DFT results

[r2SCAN+U+rVV10] Ti7F27 (titanium fluoride) (P1, #1), (01-1) surface (remark: may be polar): surface energy γ = 0.22 J/m2
[r²SCAN] W4BeB4 (tungsten beryllium boride) (Cmcm, #63), (151) surface: surface energy γ = 2.32 J/m2
[r²SCAN] Ba3Pt7Au8 intermetallic (P-62m, #189), (21-31) surface: surface energy γ = 1.21 J/m2
[r²SCAN] Mn3Cu (P4/nmm), (104) surface: surface energy γ = 1.60 J/m2
[r2SCAN+rVV10] Ga2AlN3 (Cmc21), (110) surface: surface energy γ = 2.37 J/m2
[r²SCAN] Ge3Sb4O12(110) surface (I-43d, #220): surface energy γ = 0.68 J/m2
[r2SCAN+U+rVV10] Cu2HgO4 (I41/a), (103) surface: surface energy γ = 1.53 J/m2
[r²SCAN] RhZr2N2Se2(10-17) surface (R-3m, #166): surface energy γ = 0.77 J/m2
[r²SCAN] Zr2Nb2Mn3Fe3Si2(11-20) surface (P-6m2, #187): surface energy γ = 2.16 J/m2
[r²SCAN] Cs2Cu4TiMoTe4Se4 (C2), (001) surface (remark: may be polar): surface energy γ = 0.34 J/m2
[PBEsol] Nb2MoCN2(015) surface (Amm2, #38): surface energy γ = 3.12 J/m2
[r²SCAN] RhIrP (rhodium iridium phosphide) (Pnma, #62), (100) surface: surface energy γ = 1.60 J/m2
[r²SCAN] MgBe2Zn2Po5(20-1) surface (C2, #5): surface energy γ = 0.27 J/m2
[r2SCAN+rVV10] BiInS3 (bismuth indium sulfide) (P21/m, #11), (20-1) surface: surface energy γ = 0.45 J/m2
[r²SCAN] NbMnCo2 intermetallic (Fm-3m, #225), (331) surface: surface energy γ = 2.82 J/m2
[r²SCAN] MgPdTeO6(100) surface (Pnc2, #30): surface energy γ = 1.57 J/m2